Zr7C3S6(0001) surface (space group No. 162), sites: 2 | RPA, on RPBE's structures | adsorption energy of CO in the RPA: -1.03 eV